DFT results

Crystal & Symmetry & System & Functional & Remark & Result \\
\hline
orthorhombic LaNi$_{2}$In & Pmma & r2SCAN-relaxed structure, b < a < c & r2SCAN+SOC + Boltzmann transport with a constant mean free path & the same calculation in r2SCAN missed its lab check & effective carrier density derived from the magnitude of the averaged Hall coefficient at 295 K 14.7 ×10²² cm⁻³; Hall mobility per nanometre of carrier mean free path (T = 295 K) 0.238 cm²/(V s) \\
quartz (SiO$_{2}$) & P3$_{2}$21 & copper–carbon defect pair ($\mathrm{Cu_{i}}$–$\mathrm{C_{Si}}$), charge +1, C2 symmetry, local vibrational mode: the 2nd highest of 4, in a phonon gap & HSE06 at r2SCAN's lattice & its lab check passed, but had no case like this; the structure may be metastable in r2SCAN & vibrational frequency in the harmonic approximation 1029 cm-1 \\
amorphous InGaZnO$_{4}$ & - & Ga atom (bonded to 4 O; to 6 O without the defect; 2.38 Å from the defect) at an O vacancy (charge +2; the missing O was bonded to 2 In and 1 Ga; nearest metals Ga at 2.4 Å, In at 2.5 Å, In at 2.5 Å, Ga at 3.0 Å and Zn at 3.1 Å) & HSE06 on r2SCAN geometries & such values missed their lab check; a learned potential made the glass & ⁷¹Ga NMR quadrupolar coupling parameter C_Q -22.0 MHz \\
hydroxylated α-Al$_{2}$O$_{3}$ (0001) facet with bridge-bonded OH at a surface concentration of 15.3/nm² & - & surface O atom (bonded to H and 2 Al, and to Ru of the adsorbate; donating 2 H bonds to O; 0.1 Å above the adsorbate-free surface's top heavy atom) beside the adsorbed product of the step Ru(dmbd)(CO)3 → Ru(dmbd)(CO)2* + CO (dmbd = 2,3-dimethylbutadiene), coverage 0.73 × 10¹⁴ cm⁻² & r2SCAN+rVV10 & the product may have lower forms & d(O–H) 0.98 Å; shortest O–Al bond length 1.88 Å; maximum O–Al bond length 2.05 Å; interatomic distance of the O-Ru bond (substrate to adsorbate) 2.33 Å; closest H···O contact among donated hydrogen bonds 2.04 Å \\
the reaction Co(tmeda)Cl2(g) + 4 SiH3Cl(g) → CoSi2(s) + tmeda(g) + 2 SiHCl3(g) + 5 H2(g) & - & tmeda: tetramethylethylenediamine & ωB97M-V with measured sublimation enthalpies and rev-vdW-DF2's formation energy of the solid & this method missed its lab check & enthalpy of reaction at 298 K -2.23 eV \\
clean NiSi(010) (Pnma setting, b the shortest axis) & - & etch step CH3Cl(g) → CH3 (on 1 Si) + Cl (on 1 Si) (CH3Cl breaking its C-Cl bond), surface area of 1.13 nm² per cell & rev-vdW-DF2//r2SCAN+rVV10 & not checked against measurements; a structure isn't fully relaxed; the surface is metastable, as it has a lower form & energy barrier from the adsorbed state 0.72 eV; transition-state energy vs. reactants at infinite separation 0.26 eV; activation barrier in the reverse direction 2.94 eV; overall barrier (largest rise from any state to a later one) 0.72 eV \\
interstitial H in amorphous In-Ga-Zn oxide (In:Ga:Zn = 3:1:2) & - & charge -1, with H bonded to In at 1.82 Å, Zn at 1.98 Å, and 2.65 Å from the nearest O & r²SCAN & a learned potential made the glass; this method's wavenumbers just missed their lab check & largest harmonic wavenumber of the hydrogen vibrations 1529 cm-1; q$_{Bader}$(H) -0.43 e \\
the reaction SiH3F* → SiH2F* + H* on Mo(110) & - & - & r2SCAN+rVV10//rev-vdW-DF2 & the same calculation in rev-vdW-DF2 missed its lab check; it probably has a faster way to split & E$_{a}$ from the adsorbed reactant 0.01 eV; TS energy vs. gas-phase reactant -2.83 eV \\
dimerized Si(100) (2×1) with a monolayer of H, one on each dimer atom & - & C atom (in C2H6Ga; bonded to 3 H and Ga; one of 2 alike) of the adsorbed product of the step Si-H* + GaMe3 → Si-GaMe2* + CH4, coverage 0.85 × 10¹⁴ cm⁻² & r2SCAN on r2SCAN+rVV10 geometries & the product may have lower forms & initial-state Bader charge of C (no core hole) -0.37 e; Bader charge on C in the core-hole state, including the charge of the hole -1.21 e; extra electrons in the adsorbate's Bader volumes with the core hole relative to the ground state (overestimate of charge transfer) 0.36 \\
tetragonal Al$_{3}$V & I4/mmm & missing aluminum atom, TiAl3 prototype, Pearson symbol tI8 & RPBE + transition-state theory with r2SCAN vibrations & the same calculation in r2SCAN missed its lab check on diffusion in compounds & log10(D$_{defect}$,c / cm² s⁻¹) at 300 °C -10.7 \\
clean ruthenium (0001) surface & - & reaction Hf(NMe2)4 → C8H23HfN4* + H* (by C-H scission; Hf(NMe2)4 = tetrakis(dimethylamido)hafnium) at a full inhibitor layer of hexafluoroacetylacetone (enol) (bound by Hhfac → C5HO2F6* + ½ H2; 2.5 per nm²), less one molecule per cell,, surface cell area 1.57 nm², p = 10 Pa & transition-state theory on optB88-vdW//r2SCAN+rVV10 & not checked against measurements; with estimated vibrations & Arrhenius activation energy for reaction from the adsorbed state (250 °C) 0.20 eV; lg(k/s⁻¹) for the reaction starting from the adsorbed state, 250 °C 11.1; log10 of the reverse rate constant in s⁻¹ at 250 °C 7.7; log10 of the reactive sticking probability at 250 °C 0.0 \\
monoclinic HfO$_{2}$ & - & iridium substitutional on hafnium, minimum-energy configuration at every charge state & r²SCAN & not checked against measurements & lowest of the three principal elastic dipole components, charge -1, Fermi level pinned to the VBM (positive = lattice dilation) -6.3 eV; middle principal elastic dipole moment at charge -1, Fermi level at VBM (sign convention: positive expands the crystal) 1.9 eV; P$_{1}$ in the -1 charge state for E$_{F}$ = E$_{v}$ (elastic dipole principal values ordered P$_{1}$ ≥ P$_{2}$ ≥ P$_{3}$, positive for dilatation of the crystal) 7.2 eV \\